[r2SCAN] titanium tantalum carbide (Ti₇TaC₈) in #225, temp. 600 K: median heat-carrier MFP = 25 nm, median group velocity v_g of the heat carriers = 4.4 km/s, τ_median of heat-conducting phonons = 6.1 ps
[r2SCAN] BiYCaSrO₆ in #2, temp. 300 K: frequency ω at which the normalized cumulative κ_L of 100 nm grains reaches 50% = 61 1/cm, frequency ω at which the normalized cumulative κ_L of 100 nm grains reaches 90% = 250 1/cm
[HSE06 with spin–orbit coupling] CsYCdSe3 in Cmcm, holes: maximum power factor per unit relaxation time (PF/τ) at room temperature = 6.0 ×10¹⁰ W/(m K² s), maximum power factor per unit relaxation time (PF/τ) at 600 K = 14 ×10¹⁰ W/(m K² s), maximum power factor per unit relaxation time (PF/τ) at 900 K = 20 ×10¹⁰ W/(m K² s)
[r2SCAN] Sr2Pb3 in P4/mbm: energy below which phonons contribute half of the electrical resistivity at 77 K = 4.6 meV
[r2SCAN] strontium gallium vanadium oxide (Sr₂GaVO₆) in #225: conduction-band Fröhlich electron–phonon coupling constant = 3.06, conduction-band polaron binding energy = 251 meV, electron polaron effective mass = 4.1 m_0, hole Fröhlich parameter α_h = 2.71, hole polaron stabilization energy = 221 meV, hole polaron effective mass = 3.2 m_0
[PBEsol] copper iron sulfide (Cu₃FeS₄) in #121: a-axis resistivity at room temperature = 61 μΩ-cm, resistivity ρ_c at room temperature = 56 μΩ-cm
[r2SCAN] MgCdGe2P4 in I-4: position of the strongest Raman peak = 314 1/cm, area % of the strongest Raman peak = 27, scattering efficiency of the strongest Raman line = 1100 ×10⁻⁹ per cm per sr, total Raman scattering efficiency = 3900 ×10⁻⁹ per cm per sr, average electronic dielectric constant = 9.50
[r2SCAN+U and HSE06] HfV2O6 in C2/m: optical dielectric constant = 4.09, lattice contribution to the static dielectric constant = 11.3, refractive index n = 2.02, birefringence = 0.134, sub-bandgap reflectance = 0.114, electronic polarizability = 14.8 Å³ per formula unit
[r2SCAN+U] Na2Ni(SeO4)2·2H2O in P-1: NN H–O separation = 0.98 angstrom, NN Se–O separation = 1.62 angstrom, NN Ni–O separation = 2.01 angstrom, NN Na–O separation = 2.35 angstrom
[r2SCAN+U] CaFeF4 in C2/c, at 300 K: frequency ω at which the normalized cumulative κ_L of 100 nm grains reaches 50% = 80 1/cm, frequency ω at which the normalized cumulative κ_L of 100 nm grains reaches 90% = 251 1/cm
[r2SCAN with spin–orbit coupling] copper mercury tin sulfide (Cu₂HgSnS₄) in #31 (remark: The undoped crystal's own electrons and holes change the coefficient by 10 μV/K or more up to 10¹⁹ per cm³ at 300 K, up to 10²⁰ at 600 K and up to 10²⁰ at 900 K, and the second set's often at heavier doping and lower temperature too. Those values, of which some even have their sign reversed, hang on the gap, and on giving electrons and holes the same relaxation time. r2SCAN usually makes a gap too narrow. HSE06 gives these bands a gap of 0.74 eV): thermopower of the undoped material at room temperature assuming DOS-proportional scattering = -32 μV/K, thermopower of the undoped material at 600 K assuming DOS-proportional scattering = -29 μV/K, thermopower of the undoped material at 900 K assuming DOS-proportional scattering = -28 μV/K
[r2SCAN+U] Fe2O3 in Pna21, at 300 K: frequency ω at which the normalized cumulative κ_L of 100 nm grains reaches 50% = 73 1/cm, frequency ω at which the normalized cumulative κ_L of 100 nm grains reaches 90% = 220 1/cm
[r2SCAN] potassium silver fluoride (K₃AgF₆) in #14 (remark: has imaginary modes; without LO-TO splitting): ω_max(Γ) = 446 1/cm
[PBEsol with spin–orbit coupling] BaPtSb in P-6m2: temperature coefficient of resistance (TCR) at room temperature = 0.34 % per K, volume resistivity at 77 K = 13 μΩ-cm, 8 nm wire resistivity at room temperature along the best of three axes = 50 μΩ-cm, current-weighted electron mean free path at room temperature = 3.2 nm, Drude lifetime τ_D at room temperature = 5.0 fs, Wiedemann–Franz estimate of κ_e at room temperature = 13 W/(m·K)
[r2SCAN] Y-Cu compound YCu in #221: T_c (μ* = 0.10) = 0.62 K, T_c (μ* = 0.16) = 0.11 K
[r2SCAN with spin–orbit coupling] alpha-MoSi2 in I4/mmm, holes (remark: The undoped crystal's own electrons and holes change the coefficient by 10 μV/K or more up to 10²¹ per cm³ at 300 K, up to 10²¹ at 600 K and up to 10²¹ at 900 K, and the second set's often at heavier doping and lower temperature too. Those values hang on the overlap, and on giving electrons and holes the same relaxation time. HSE06 gives these bands no gap): maximum power factor per unit relaxation time (PF/τ) at room temperature = 0.012 ×10¹⁰ W/(m K² s), maximum power factor per unit relaxation time (PF/τ) at 600 K = 0.17 ×10¹⁰ W/(m K² s), maximum power factor per unit relaxation time (PF/τ) at 900 K = 1.0 ×10¹⁰ W/(m K² s)